DFT results

We ran ωB97M-V/SMD//B3LYP-D4 on the aqueous cleavage of the Si-N bond of Si(NHSiH3)2F-NHSiH3 (a cluster model of silicon nitride) by water (3 further explicit waters, in pure water, an alternative to the lowest path found, associative path) (remark: this method missed its lab check; ωB97M-V's Si-N barriers are far below those from measured etch rates) and found that its Gibbs energy barrier at 25 °C (largest rise from the reactants or any minimum reached first) is 70.5 kJ/mol.
When gaseous Sb(vinyl)3 (name: trivinylantimony) is calculated with ωB97M-V//ωB97X-D3(BJ), the change in the cation's energy on relaxing from the neutral's geometry (the cation is rearranged) is -1.88 eV.
We ran rev-vdW-DF2 on an ordered monolayer of the carboxylic acid C19H38O2 (R-COOH → RCOO* + H*, R = octadecyl, H* on a surface anion) on clean α-Al$_{2}$O$_{3}$(0001) surface (3.41 molecules/nm², 2 per cell) and found that its number of gauche bonds in the tails is 0 per cell, its mean number of bonds to the surface is 1.5 per molecule and its mean bond length from the molecule's O to the surface's Al is 1.84 Å.
We ran r2SCAN on F on O's site in a stack of orthorhombic Hf0.5Zr0.5O2 between W(001) electrodes with 6.0 more O per nm² (site coordinated to 1 Hf and 2 W, 1.9 Å from the electrode's surface plane at interface 2, 7.5×10¹³ cm⁻²) (remark: one site in one model; not checked against measurements) and found that its formation energy at the electrode's Fermi level (against F2 molecules and O2 molecules) is -0.21 eV.
When a rutile TiO$_{2}$ supercell (8 formula units) with 1 Hf substituting for Ti ((101) epi layer, fully strained to SnO$_{2}$, sp. gr. P1, a, b, c directions of the ideal rutile cell) is calculated with PBEsol (remark: not checked against measurements; for one orientation of the dopants), the lattice constant a is 4.778 Å, the lattice constant b is 4.769 Å, the lattice constant c is 2.956 Å, the volume per formula unit is 33.63 Å³ and the largest deviation of a cell angle from 90° is 3.0 degrees.
We ran r2SCAN+rVV10 on single In atom on freestanding pristine monolayer PtSe$_{2}$ in the 1T phase (at its most stable site) and found that its distance from the sheet's mid-plane is 0.99 Å, its Bader charge of In is 1.12 e, its Hirshfeld moment of In is 0.01 μB, its net spin moment is 1 μB, its shortest In-Se distance is 2.56 Å and its shortest In-Pt distance is 2.58 Å.
We ran HSE06 on the O-site N dopant in amorphous InGaZnO (In/Ga/Zn = 2/3/1) (O site, first shell in the undefected cell: 2 Ga at 1.95, 2.12 Å + 2 In at 2.13, 2.30 Å) (remark: a learned potential made the glass; not checked against measurements, and a related check on crystals missed; a single hole may be bound too weakly; one site in one model) and found that its effective correlation energy U is -0.45 eV.
When monoclinic Hf$_{0.5}$Zr$_{0.5}$O$_{2}$ (P21/c) alloyed with Al and W at 6.25% and 3.12% of the metal sites, respectively (fully relaxed Zr$_{15}$Hf$_{14}$Al$_{2}$WO$_{64}$ supercell, one special quasi-random structure) is calculated with r2SCAN+rVV10, the effective coordination number of Al is 5.3, the mean bond length of Al is 1.940 Å, the effective coordination number of Hf is 6.6, the mean bond length of Hf is 2.124 Å, the effective coordination number of Zr is 6.5 and the mean bond length of Zr is 2.128 Å.
When perovskite TbScO3 (stress-free, space group Pnma, pseudocubic axes a ≤ b ≤ c) is calculated with LDA (remark: this method missed its lab check), the lattice constant a is 3.891 Å, the lattice constant b is 3.897 Å, the lattice constant c is 3.897 Å and the volume per formula unit is 58.99 Å³.
When a slab model of the orthorhombic Pca21 HfO$_{2}$ (001) surface (free-standing, 6 cation layers) (polar axis c, 1×2 cell, with 2 × (OH⁻ added on the positive face and H⁺ added on the negative face), doped with 1 Al for Hf and 1 interstitial H per 52 Å² cell, dopants in the middle layers) is calculated with r2SCAN+rVV10 (remark: not checked against measurements; sensitive to the arrangement of H; its sign can depend on which middle layer the dopants took), the change on doping in the vacuum-level step (polarization's positive face minus polarization's negative face) is 0.08 eV.
When HfCl4 adsorbed on a full inhibitor layer of trichloro(propyl)silane (bound by Si(nPr)Cl3 → SiC3H7* + 3 Cl*; 1.3 per nm²) on pristine W(110) (in-plane cell area 1.48 nm²) is calculated with transition-state theory on r2SCAN+rVV10 (remark: not checked against measurements; with estimated vibrations), the Arrhenius activation energy of molecular desorption (250 °C) is 0.99 eV, the log10 of the prefactor of molecular desorption in s⁻¹ (250 °C) is 18.3, the log10 of the rate constant of molecular desorption in s⁻¹ (150 °C) is 6.5, the log10 of the rate constant of molecular desorption in s⁻¹ (250 °C) is 8.8 and the log10 of the rate constant of molecular desorption in s⁻¹ (350 °C) is 10.3.
When Ta at the (11-24)[1-100] symmetric tilt grain boundary in hcp Ru (one solute atom per 0.65 nm²) is calculated with RPBE (remark: only its sign in r2SCAN was checked against measurements), the Rice-Wang change in the work of separation per solute atom (negative if embrittling) (solute left where the cleavage finds it) is 0.16 eV.
When a surface Co atom (bonded to 7 Si, and to Al of the adsorbate; 0.6 Å below the adsorbate-free surface's top heavy atom; one of 3 alike) beside reacted AlMe3 (split into CH3Al (on Co and Si) and 2 × CH3 (on Si)) on adsorbate-free (111) surface of CoSi$_{2}$ with Si/Co/Si as its top three atomic layers (areal coverage of 0.91 per square nanometer) is calculated with r2SCAN ΔSCF on r2SCAN+rVV10 geometries (remark: its lab check passed, but had no case like this; other products may be lower), the core-level Co 2p3/2 binding-energy shift (relative to the substrate's own line) is -0.32 eV, the initial-state part of the Co 2p3/2 shift (relative to the substrate's own line) is -0.18 eV and the final-state (screening) part of the Co 2p3/2 shift (relative to the substrate's own line) is -0.14 eV.
We ran rev-vdW-DF2 on trimethylindium on a clean rhodium (111) surface (coverage 1.01 per nm², reacted: split into InCH3 (on Rh) and 2 × CH3 (on Rh), 2 In-C bonds opened) and found that its shortest bond from adsorbate In to surface Rh is 2.66 Å.
We ran r2SCAN-D4/SMD//B3LYP-D4 on the aqueous cleavage of the Si-O bond of Si(CH3)3-OSi(OH)3 (a cluster model of a silylated oxide or low-k film) by water (helped by F⁻) (1 M etchant, +3 explicit H2O, direct reaction, no adduct formed) (remark: this method missed its lab check) and found that its Gibbs energy of the reactant complex relative to the separated reactants (25 °C) is 1.4 kJ/mol, its Gibbs energy of the transition state relative to the separated reactants (Si-O forms, Si-O breaks and H transfer, 25 °C) is 109.4 kJ/mol and its Gibbs energy of the product complex relative to the separated reactants (25 °C) is 12.4 kJ/mol.
When the surface reaction Al(CH$_{2}$CHCH$_{2}$)(CH$_{3}$)_ads → Al(CH$_{2}$CHCH$_{2}$)_ads + CH$_{3}$_ads at the Al/Rh-terminated (110) surface of RhAl is calculated with RPBE//rev-vdW-DF2 (remark: this method puts whole depositions too far uphill), the reaction energy (each species adsorbed separately) is 0.31 eV.